{"compound": "Cd₅Te₆Zn", "space_group": "#146", "system": "substitutional S impurity at the Te site (STe) (site 4 of 4), 1/12 substitution", "method": "DFT (r2SCAN)", "lattice parameter along the a axis [Å]": 7.861, "lattice parameter c [Å]": 22.31, "⟨dNN⟩ (dopant site, 4-fold coordination) [Å]": 2.577, "change in cell volume per atom [%]": -2.626}
{"compound": "B-Nb2O5", "space_group": "C2/c", "system": "Li substituting for Nb, 1 in 8", "method": "DFT (r2SCAN)", "lattice parameter along the a axis [Å]": 12.83, "unit cell dimension b [Å]": 4.931, "lattice parameter c [Å]": 5.584, "⟨dNN⟩ (dopant site, 6-fold coordination) [Å]": 2.053, "change in cell volume per atom [%]": 1.364}
{"compound": "C₂CrTa", "space_group": "#123", "method": "DFT (PBEsol)", "lattice parameter along the a axis [Å]": 3.052, "lattice parameter c [Å]": 4.291, "ρ_calc [g/cm³]": 10.68, "mean nearest-neighbour distance [Å]": 2.145, "shortest nearest-neighbor distance [Å]": 2.145}
{"compound": "AgSeF5", "space_group": "Cc", "method": "DFT (PBEsol)", "lattice parameter along the a axis [Å]": 8.281, "unit cell dimension b [Å]": 6.611, "lattice parameter c [Å]": 8.602}
{"compound": "L21 AlCo₂Nb", "system": "substitutional Mg impurity at the Co site (MgCo), dopant: Mg, 12.5%", "method": "DFT (r2SCAN)", "lattice parameter along the a axis [Å]": 5.997, "⟨dNN⟩ (dopant site, 8-fold coordination) [Å]": 2.654, "change in cell volume per atom [%]": 3.401}
{"compound": "Ba₃Bi₄Sc₂", "space_group": "#12", "method": "DFT (PBEsol)", "lattice parameter along the a axis [Å]": 15.22, "unit cell dimension b [Å]": 4.929, "lattice parameter c [Å]": 10.48, "ρ_calc [g/cm³]": 6.602, "mean nearest-neighbour distance [Å]": 3.053, "β angle of the conventional unit cell [deg]": 121.1}
{"compound": "Ga₄S₃Te", "space_group": "#8", "system": "substitutional As impurity at the Te site (AsTe), 1/4 substitution", "method": "r²SCAN+D3(BJ)", "lattice parameter along the a axis [Å]": 15.92, "unit cell dimension b [Å]": 3.704, "lattice parameter c [Å]": 6.418, "⟨dNN⟩ (dopant site, 3-fold coordination) [Å]": 2.389, "change in cell volume per atom [%]": -2.669}
{"compound": "L21 AlCu₂Ti", "system": "substitutional In impurity at the Al site (InAl), 1/8 substitution", "method": "DFT (r2SCAN)", "lattice parameter along the a axis [Å]": 6.012, "⟨dNN⟩ (dopant site, 8-fold coordination) [Å]": 2.684, "change in cell volume per atom [%]": 1.434}
{"compound": "FeIrO₄", "space_group": "#109", "method": "DFT (PBEsol)", "lattice parameter along the a axis [Å]": 6.189, "lattice parameter c [Å]": 5.998}
{"compound": "Cu₂EuSi₂", "space_group": "#139", "method": "DFT (PBEsol)", "lattice parameter along the a axis [Å]": 4.024, "lattice parameter c [Å]": 9.828, "ρ_calc [g/cm³]": 6.995, "mean nearest-neighbour distance [Å]": 2.517, "shortest nearest-neighbor distance [Å]": 2.372, "lab value": "a = 4.055, c = 9.918 Å (ThCr2Si2 type, powder, 300 K, X-ray diffraction)"}
{"compound": "HgMgTe₂", "space_group": "#156", "method": "hybrid DFT (HSE06)", "lattice parameter along the a axis [Å]": 4.612, "lattice parameter c [Å]": 7.506, "ρ_calc [g/cm³]": 5.765, "mean nearest-neighbour distance [Å]": 2.813, "shortest nearest-neighbor distance [Å]": 2.800}
{"compound": "PdTa", "space_group": "#129", "method": "DFT (r2SCAN)", "lattice parameter along the a axis [Å]": 3.288, "lattice parameter c [Å]": 6.065}